First-principles data

Q: What does HSE06 give for Zn2CdMg3Se6 [P3m1]?
A: The calculated E_g (direct) is 2.231 eV.

Q: What does r2SCAN+SOC give for Sr2Y [R-3m]?
A: The density of electronic states g(E) within roughly 0.2 eV on either side of the Fermi level is 2.077 states/eV per atom and the average v_F is 1.782 10⁵ m/s.

Task: estimate the r²SCAN result for BaVNiSb2 [I-4m2].
Answer: magnetization M 0.3 μ_B/atom

Task: estimate the HSE06+D3(BJ) result for Sn3S5Se [P31m].
Answer: calculated E_g (direct) 2.305 eV, hole effective mass (harmonic mean over directions) 0.747 m₀, G_VRH 26.86 GPa, Young's modulus (Voigt–Reuss–Hill average) 66.48 GPa, C11 140.5 GPa and C12 37.13 GPa

Task: estimate the PBEsol result for Hg3K3Rb3Te2Se [Imm2].
Answer: V/N 35 Å^3/atom

Q: What does MGGAC give for Li2CdSiSe2Te2 [Fmm2] (remark: doubtful)?
A: The hole effective mass (harmonic mean over directions) is 0.776 m₀.

Q: What does evGW0@r2SCAN give for LiCsI2 [P4/nmm] ([001] axis strained uniaxially by -3%)?
A: The calculated E_g is 6.1 eV.

Task: estimate the HSE06 result for Sr2PdH4 [I4/mmm].
Answer: calculated E_g 1.4 eV

Task: estimate the sX-LDA result for ZnHg2Be3S6 [P3m1] (under biaxial strain of -3.6% in the (0001) plane).
Answer: calculated E_g (direct) 0.390 eV, strain energy per atom 22.64 meV atom⁻¹ and ⟨σ_∥⟩ (tension positive) -5.602 GPa

Task: estimate the rVV10 result for MoVS2Se2 [P3m1] (at 1 GPa).
Answer: lowest zone-centre optic mode frequency (negative when imaginary) 28.94 cm-1

Q: What does PBEsol give for AgAl5 [C2/m] (on the lattice of NiAl5)?
A: The intrinsic resistivity at 300 K is 5 uOhm cm.

Task: estimate the r²SCAN result for Ge2Sn5C [Amm2].
Answer: density of electronic states g(E) within roughly 0.4 eV on either side of the Fermi level 0.328 states/eV per atom and highest phonon frequency at q = 0 for the cell used in the calculation 691.4 cm-1

Q: What does HSE06 give for GaAlBP3 [Imm2] (on the lattice of GaAlBAs3)?
A: The calculated E_g is 1.8 eV.

Task: estimate the MACE-MPA-0 (machine-learned potential) result for CdNiNb [F-43m].
Answer: V/N 18 Å^3/atom

Task: estimate the HSE06 result for BaSiF6 [Fm-3m] (under biaxial strain of +4.5% in the (001) plane).
Answer: calculated E_g 8.6 eV

Task: estimate the PET-OMat-S (machine-learned potential) result for Ga3AlAsSb3 [Pmm2].
Answer: K_0 49 GPa

Task: estimate the HSE06+D3(BJ) result for TeSe2 [C2] (at p = 4 GPa).
Answer: calculated E_g (direct) 0.611 eV

Task: estimate the LDA result for Mo4Si2CN [P-3m1].
Answer: V/N 12 Å^3/atom

Q: What does PBEsol give for SnSiO3 [R-3]?
A: The V/N is 13 Å^3/atom.

Task: estimate the SevenNet-0 (machine-learned potential) result for KCsAsF6 [P3m1].
Answer: enthalpy of formation -2.4 eV per atom

Q: What does PBEsol give for AlRh5CoMo [Pmmm]?
A: The K_0 is 271 GPa.

Task: estimate the r²SCAN result for CdCu2GeS2Te2 [Fmm2].
Answer: enthalpy of formation -0.3 eV per atom

Task: estimate the PBEsol0 result for CrRbS2 [R3m].
Answer: V/N 21 Å^3/atom

Task: estimate the r²SCAN result for Zr6PdSb [Pm-3] (on the lattice of Ti6PdSb).
Answer: mean nearest-neighbour (NN) spacing 2.569 Å and average Zr-site bond length (14 nearest neighbors) 2.976 Å

Task: estimate the r²SCAN result for Co4Pt5 [I4/mmm].
Answer: V/N 14 Å^3/atom

Q: What does PBEsol give for MoMgN2 [P63/mmc] (under biaxial strain of +0.8% in the (11-20) plane)?
A: The strain energy per atom is 2.077 meV atom⁻¹ and the ⟨σ_∥⟩ (tension positive) is 4.526 GPa.

Task: estimate the HSEsol result for HfTeSe [C2/m].
Answer: calculated E_g (direct) 0.534 eV

Task: estimate the MACE-MPA-0+D3(BJ) (machine-learned potential) result for HgCd5Se4Te2 [P3m1] ([11-20] axis strained uniaxially by +3%).
Answer: lowest zone-centre optic mode frequency (negative when imaginary) 15.77 cm-1

Q: What does PBEsol give for Zn2CuNiPd2Ti2 [P-4m2]?
A: The K_0 is 167 GPa.

Task: estimate the LDA result for MgCaSrPSb [Cmc21].
Answer: electron effective mass m* 0.28 m₀

Task: estimate the PBEsol result for LiZrHf2N [P4/mmm].
Answer: density of electronic states g(E) within roughly 0.2 eV on either side of the Fermi level 0.552 states/eV per atom, G_VRH 76.98 GPa, Young's modulus (Voigt–Reuss–Hill average) 194.0 GPa, C11 273.5 GPa, C12 72.54 GPa and C13 64.31 GPa

Task: estimate the PBEsol result for CsAlSbH [R3m].
Answer: G_VRH 17.23 GPa, Young's modulus (Voigt–Reuss–Hill average) 42.78 GPa, C11 58.51 GPa, C12 23.67 GPa and C13 11.49 GPa